Crystal & System & Theory & Remark & Energy of the transition state relative to the gas-phase reactant [eV] \\
\hline
HCOOH* → COOH* + H* on Mo(110) already carrying 10.7 × 10¹⁴ F adatoms/cm² & 1.12 nm² cell & r2SCAN+rVV10//rev-vdW-DF2 & the same calculation in rev-vdW-DF2 missed its lab check on clean surfaces' barriers; the layer has a lower arrangement that the search missed; the barrier may be too high, as the path starts above the reactants' lowest state; the layer rearranges into a higher form than its reference, and a lower one may exist; any barrier to entering the layer is left out & -1.24 \\
reaction Ru(EtCp)2* → Ru(cyclo[C(CHCH3)CHCHCHCH])(EtCp)* + H* on Ru(0001) precovered with 7.5 O per nm² & 1.59 nm² cell & rev-vdW-DF2 & this method missed its lab check on clean surfaces' barriers; the barrier may be too high, as the path starts above the reactants' lowest state; any barrier to entering the layer is left out & -0.43 \\
elementary step SiF$_3$I* → SiF$_2$I* + F* on Si-terminated MoSi$_2$(10$\bar{1}$1) (hexagonal phase) & - & RPBE//rev-vdW-DF2 & a lower path, on which other bonds change too, may exist; further bonds break past the saddle & 1.59 \\
the reaction CH3OH* → CH3* + OH* on Ir(111) precovered with 13.6 F per nm² & 1.03 nm² cell & optB88-vdW//rev-vdW-DF2 & the same calculation in rev-vdW-DF2 missed its lab check on clean surfaces' barriers; any barrier to entering the layer is left out; only an estimate, as no saddle converged & -0.64 \\
reaction Cu(acac)2* → Cu(acac)* + acac* on Al-terminated θ-CuAl2(001) precovered with 10.9 O per nm² & 1.83 nm² cell, acac: acetylacetonate & RPBE//rev-vdW-DF2 & the layer has a lower arrangement that the search missed; the surface itself rearranges; counts from the reactant's rearranged layer; the top may be too high, as its layer is in a higher form than the reactant's; only an estimate, as no saddle converged; further bonds break past the saddle & -0.69 \\
reaction Si(CH3)3(OC(CF3)(CHC(CF3)(O)))* → hfac* + Si(CH3)3* on Cu(111) & hfac: hexafluoroacetylacetonate & RPBE//rev-vdW-DF2 & - & 3.32 \\
dissociation of adsorbed C$_2$H$_2$ into 2 adsorbed CH on Rh(111) at a B precoverage of 23.8 nm⁻² & 1.01 nm² cell & rev-vdW-DF2 & this method missed its lab check on clean surfaces' barriers; the layer has a lower arrangement that the search missed; the surface itself rearranges; counts from the reactant's rearranged layer; the top may be too high, as its layer is in a higher form than the reactant's & -2.42 \\
F atom transfer from adsorbed SiClF$_3$ to the Si-terminated CoSi$_2$(111) surface, leaving SiClF$_2$* & - & RPBE//rev-vdW-DF2 & - & 1.49 \\
SiH$_4$* dissociation into SiH$_3$* and H* on the Si-terminated C49-TiSi$_2$(021) surface (a < c < b) & - & RPBE//rev-vdW-DF2 & - & 0.45 \\
the reaction SiHCl3* → SiCl3* + H* on Si-terminated Mo5Si3(110) & - & RPBE//rev-vdW-DF2 & the saddle is mainly another motion than the bond's breaking & 0.58 \\
reaction Ni(EtCp)2* → Ni(cyclo[C(CHCH3)CHCHCHCH])(EtCp)* + H* on Al/Ni-terminated NiAl(110) & - & RPBE//rev-vdW-DF2 & - & 1.39 \\
dissociation of SiI$_3$OC(CH$_3$)(CHC(CH$_3$)(O))* into SiI$_2$OC(CH$_3$)(CHC(CH$_3$)(O))* and I* on Si-terminated RhSi(011) (MnP structure, b < a < c setting) & - & optB88-vdW//rev-vdW-DF2 & the same calculation in rev-vdW-DF2 missed its lab check & -2.40 \\
N$_2$O(ads) → N$_2$(ads) + O(ads) on the Co(0001) surface & - & RPBE//rev-vdW-DF2 & - & 0.34 \\
the reaction Al(CH3CH(CH2)CH3)2(Me-amd)* → Al(CH3CH(CH2)CH3)(Me-amd)* + CH3CH(CH2)CH3* on Al/Rh-terminated RhAl(110) & Me-amd: N,N'-dimethylacetamidinate & RPBE//rev-vdW-DF2 & - & 0.98 \\
bond-breaking step that turns adsorbed CH$_3$Cl into adsorbed CH$_3$ plus chlorine adatom on Al/Ir-terminated IrAl(110) & - & RPBE//rev-vdW-DF2 & - & 1.07 \\
surface reaction SiCl$_3$N(C(CH$_3$)(NCH$_3$))(CH$_3$)(ads) → SiCl$_2$N(C(CH$_3$)(NCH$_3$))(CH$_3$)(ads) + Cl(ads) on RuSi(110) (CsCl structure type, Ru/Si termination) & - & RPBE//rev-vdW-DF2 & - & 2.05 \\